Si(100)-(2×1), with one OH and one H on each dimer, and every OH on the same side of the row, surface Si atom (bonded to H and 2 Si, and to C of the adsorbate; 1.4 Å below the adsorbate-free surface's top heavy atom) beside reacted CO (inserted into a surface Si-Si bond), coverage 0.85 per nm² by PBEsol ΔSCF on r2SCAN+rVV10 geometries (remark: other products may be lower) => Si 2p3/2 binding energy (referenced to the vacuum level of the adsorbate-free surface, calibrated to one measured line) 103.98 eV, E$_{B}$(Si 2p3/2) − E$_{B}$(substrate Si 2p3/2) 0.27 eV